Computed values

formula; space group; case; theory; result; measured
TaBO4; I41/amd; -; DFT (r2SCAN); "density 8.00 g/cc; decomposition energy ΔE_d (compound minus competing phases) -68 meV per atom; cohesive energy per atom 7.18 eV/atom"; density = 7.86 g/cm³ (behierite)
LaSnSbO6; P312; -; DFT (r2SCAN); "density 6.13 g/cc; decomposition energy ΔE_d (compound minus competing phases) -8 meV per atom; cohesive energy per atom 5.33 eV/atom"; -
Sn5Te6; R-3m; -; DFT (r2SCAN); "density 6.27 g/cc; decomposition energy ΔE_d (compound minus competing phases) -1 meV per atom; cohesive energy per atom 2.97 eV/atom; DOS at the Fermi level 0.44 per eV per atom"; -
Bi4As2Se3; P-3m1; -; DFT (r2SCAN); "density 7.81 g/cc; decomposition energy ΔE_d (compound minus competing phases) 34 meV per atom; cohesive energy per atom 2.71 eV/atom"; -
ordered Mg0.2Cd0.8O; P3m1; -; r²SCAN+rVV10; "density 6.03 g/cc; decomposition energy ΔE_d (compound minus competing phases) 150 meV per atom; cohesive energy per atom 3.63 eV/atom"; -
YHf3N; Pmn21; -; DFT (r2SCAN); "density 10.54 g/cc; decomposition energy ΔE_d (compound minus competing phases) 119 meV per atom; cohesive energy per atom 6.32 eV/atom; DOS at the Fermi level 0.59 per eV per atom"; -
BaIr3Ge2; P6/mmm; -; DFT (r2SCAN); "density 12.93 g/cc; decomposition energy ΔE_d (compound minus competing phases) 89 meV per atom; cohesive energy per atom 5.67 eV/atom; DOS at the Fermi level 0.30 per eV per atom"; -
PbSi3; P-4m2; -; DFT (r2SCAN); "density 4.97 g/cc; decomposition energy ΔE_d (compound minus competing phases) 286 meV per atom; cohesive energy per atom 3.92 eV/atom; DOS at the Fermi level 0.04 per eV per atom"; -
Sc7Cu2Te2; Imm2; -; r²SCAN+rVV10; "density 4.81 g/cc; decomposition energy ΔE_d (compound minus competing phases) 24 meV per atom; cohesive energy per atom 4.49 eV/atom; DOS at the Fermi level 0.76 per eV per atom"; -
WC-type ruthenium monoboride; -; -; DFT (r2SCAN); "density 9.24 g/cc; decomposition energy ΔE_d (compound minus competing phases) -58 meV per atom; cohesive energy per atom 6.60 eV/atom; DOS at the Fermi level 0.25 per eV per atom"; -
thortveitite-type calcium pyroarsenate; -; -; DFT (r2SCAN); "density 3.59 g/cc; decomposition energy ΔE_d (compound minus competing phases) 11 meV per atom; cohesive energy per atom 4.94 eV/atom"; -
Ca16Al24Cr3O60(SeO4); I-4; -; DFT (r2SCAN); "density 2.65 g/cc; decomposition energy ΔE_d (compound minus competing phases) 20 meV per atom; cohesive energy per atom 6.00 eV/atom"; -
Mg24Al15AsN32; P1; ISPIN = 1; r²SCANh; density 3.23 g/cc; -
Sc4GeS2; Cmcm; -; DFT (r2SCAN); "density 3.87 g/cc; decomposition energy ΔE_d (compound minus competing phases) 27 meV per atom; cohesive energy per atom 5.24 eV/atom; DOS at the Fermi level 0.65 per eV per atom"; -
CdPuO4; Cmmm; -; DFT (r2SCAN); "density 8.34 g/cc; decomposition energy ΔE_d (compound minus competing phases) -3 meV per atom; cohesive energy per atom 4.83 eV/atom"; -
Ga7RhMo8O32; Fmm2; -; r²SCAN+U; "density 6.08 g/cc; decomposition energy ΔE_d (compound minus competing phases) 16 meV per atom"; -